[r2SCAN] indium zinc oxide (amorphous, 1 In per 1 Zn), Zn atom (bonded to 4 O; 2.90 Å from the defect) at interstitial H (charge +1; as a hydroxyl; nearest metals Zn at 2.5 Å, In at 2.6 Å, In at 2.6 Å, Zn at 2.6 Å and Zn at 2.9 Å) (remark: not checked against measurements; a learned potential made the glass; includes a lasting rearrangement of the glass; without the cell's charged background, about 0.2 eV higher per unit of positive charge; with the core hole its sign may differ): Zn 1s binding energy shift without final-state effects, relative to the Zn average in the defect-free film = 0.30 eV, defect-induced initial-state shift in the Zn 1s binding energy of the same atom = -0.01 eV
[r2SCAN+rVV10] polar orthorhombic (Pca21) ZrO2, -3% biaxially strained (111) film, homogeneous polarization reversal, O ions traversing the metal planes, Pbcm path: transition-state volume per cation = 32.15 Å³, calculated band gap (at the transition state) = 4.5 eV